| Crystal | Space group | Theory | Remark | Mixing enthalpy with respect to R3m CdGaAsS and R3m CdAlAsS [meV atom⁻¹] |
|---|---|---|---|---|
| Cd2AlGaAs2S2 | Pm | DFT-HSE06 | - | 0.695 |
| Cd4Al3GaAs4S4 | R3m | r²SCAN+rVV10 | doubtful: it includes the strain energy of another functional's geometry | 0.658 |